First-principles data

Compound, Case, Method, Remark, Titanium 2p3/2 core-electron binding energy shift (ΔCEBE) from the same level in the substrate [eV], Initial-state Ti 2p3/2 chemical shift referenced to the substrate signal [eV], Final-state (screening) contribution to the Ti 2p3/2 binding energy shift from the substrate line [eV]
clean C54-TiSi₂(001) slab, "surface Ti atom (bonded to 8 Si, and to Cl of the adsorbate; 0.1 Å above the adsorbate-free surface's top heavy atom) beside intact adsorbed AlMe2Cl, surface coverage 0.64 nm⁻²", r²SCAN ΔSCF on r²SCAN+rVV10 geometries, "its lab check passed, but had no case like this; the thin slab distorts; the surface is metastable, as it has a lower form; at best metastable, as a reacted form is lower", 0.75, 1.13, -0.38
clean TiN(100) surface, "surface Ti atom (bonded to 5 N, and to O of the adsorbate; 0.1 Å above the adsorbate-free surface's top heavy atom; one of 2 alike) beside intact adsorbed O3, surface coverage 0.86 nm⁻²", r²SCAN ΔSCF on r²SCAN+rVV10 geometries, "its lab check passed, but had no case like this; at best metastable, as a reacted form is lower", 0.51, 0.45, 0.06
"hydroxylated anatase TiO2(001), with 4.7 terminal OH per nm²", "Ti atom (in C6H15O3Ti; bonded to 3 O, and to 2 O of the surface) of the adsorbed product of the step O-Ti(OiPr)3* + H2O → O-Ti(OH)(OiPr)2* + iPrOH (earlier: Ti(OiPr)4 binds at O-H and loses OiPr as iPrOH), coverage 0.78 per nm²", r²SCAN ΔSCF on r²SCAN+rVV10 geometries, "its lab check passed, but had no case like this; the real surface's full reconstruction is left out; the product may have lower forms; less sure for a transition metal in a compound", -0.47, -0.96, 0.49